First-principles data

r2SCAN ΔSCF on r2SCAN+rVV10 geometries gives a surface Hf atom (bonded to 7 O; 2.0 Å below the adsorbate-free surface's top heavy atom) beside intact adsorbed Hf(NMe2)4 on hydroxylated monoclinic HfO2(-111), with 2.3 terminal OH, 2.3 bridging OH and 2.3 H2O per nm² (coverage 0.76 per nm²) (remark: its lab check passed, but had no case like this; at best metastable, as a reacted form is lower; a bond of the surface opens; less sure for a transition metal in a compound) a ΔEB(Hf 4f7/2) relative to the substrate line of 0.23 eV, a ΔBE_initial(Hf 4f7/2) vs. substrate peak of 0.12 eV and a Hf 4f7/2 final-state shift vs. the substrate line of 0.11 eV.